DFT results

tetragonal uranium tin nitride USnN in P4/nmm | r2SCAN meta-GGA | U 6d orbital occupancy per atom: 2.0 | occupied U 6d band center relative to the Fermi level: -3.92 eV | U 5f orbital occupancy per atom: 2.8 | occupied U 5f band center relative to the Fermi level: -1.28 eV | Sn 5s orbital occupancy per atom: 1.4 | occupied Sn 5s band center relative to the Fermi level: -6.94 eV
monoclinic VW3Mo6 intermetallic in P21/m | r2SCAN meta-GGA | V 3d orbital occupancy per atom: 3.8 | occupied V 3d band center relative to the Fermi level: -1.91 eV | W 5d orbital occupancy per atom: 4.8 | occupied W 5d band center relative to the Fermi level: -3.03 eV | Mo 4d orbital occupancy per atom: 5.2 | occupied Mo 4d band center relative to the Fermi level: -2.87 eV